DFT results

Compound; Symmetry; Case; Functional; Distance from the Hf atom to its nearest neighbour, As (charge +1) [Å]; Displacement of the Hf atom from the lattice site (charge +1) [Å]
Al4Sb3As; P-43m; Hf on Al's site, an ordered alloy; HSE; 2.63; 0.11